Calculated properties

- MoReS3Te (space group P3m1), Sb substituting for Te, 1 in 4: PBE+D3(BJ) lattice constant a 3.184 angstrom, unit-cell parameter c 12.59 angstrom, mean distance between the dopant and its 3 nearest neighbours 2.793 angstrom, change in cell volume per atom 0.087 %
- famatinite (Cu₃SbS₄), silicon incorporated on the antimony sublattice, 1 in 4: PBEsol lattice constant a 5.293 angstrom, unit-cell parameter c 10.59 angstrom, mean distance between the dopant and its 4 nearest neighbours 2.180 angstrom, change in cell volume per atom -2.761 %
- ordered W₀.₅Mo₀.₅N (space group Pmm2): PBE lattice constant a 2.868 angstrom, lattice constant b 2.877 angstrom, unit-cell parameter c 4.980 angstrom
- L11 PtAg, lithium incorporated on the silver sublattice, 6.25% Li: r²SCAN lattice constant a 2.791 angstrom, unit-cell parameter c 14.16 angstrom, mean distance between the dopant and its 12 nearest neighbours 2.791 angstrom, change in cell volume per atom -0.810 %
- niobium tungsten selenide NbWSe₄ (space group P6̄m2), arsenic incorporated on the selenium sublattice (next to 3 Nb), 1 in 16: rVV10 lattice constant a 3.424 angstrom, unit-cell parameter c 13.05 angstrom, mean distance between the dopant and its 3 nearest neighbours 2.612 angstrom, change in cell volume per atom -0.205 %
- NbMnC (space group Pnc2), B substituting for C (next to 2 Mn and 4 Nb), 1 in 8: PBEsol lattice constant a 5.129 angstrom, lattice constant b 4.609 angstrom, unit-cell parameter c 5.919 angstrom, mean distance between the dopant and its 6 nearest neighbours 2.125 angstrom, change in cell volume per atom 0.427 %
- Ge₂As₂Te₅ (space group P3̄m1), gallium incorporated on the germanium sublattice, 1 in 8: rev-vdW-DF2 lattice constant a 4.133 angstrom, unit-cell parameter c 16.65 angstrom, mean distance between the dopant and its 6 nearest neighbours 2.970 angstrom, change in cell volume per atom -0.927 %
- pentlandite Co₉S₈, manganese incorporated on the cobalt sublattice (6-fold site), 1 in 18: r²SCAN lattice constant a 9.705 angstrom, mean distance between the dopant and its 6 nearest neighbours 2.277 angstrom, change in cell volume per atom -0.406 %
- B₂Al₂P₃As (space group Amm2): r²SCAN lattice constant a 3.541 angstrom, lattice constant b 7.035 angstrom, unit-cell parameter c 10.53 angstrom, density ρ 3.083 g/cc, average nearest-neighbour interatomic distance 2.132 angstrom, average nearest-neighbor distance around As (CN = 4) 2.246 angstrom
- GeSi₂ (space group P3m1): LDA lattice constant a 3.871 angstrom, unit-cell parameter c 18.94 angstrom
- hafnium tin sulfide HfSnS₄ (space group P3̄m1), antimony incorporated on the hafnium sublattice, 25% Sb: PBE+D3(BJ) lattice constant a 3.663 angstrom, unit-cell parameter c 11.58 angstrom, mean distance between the dopant and its 6 nearest neighbours 2.600 angstrom, change in cell volume per atom 1.322 %
- ordered TaW₀.₅Mo₀.₅C₂ (space group C2), sulfur incorporated on the carbon sublattice (next to 2 Mo, 3 Ta and 1 W), 1 in 12: r²SCAN lattice constant a 5.782 angstrom, lattice constant b 10.40 angstrom, unit-cell parameter c 2.991 angstrom, mean distance between the dopant and its 6 nearest neighbours 2.360 angstrom, change in cell volume per atom 2.850 %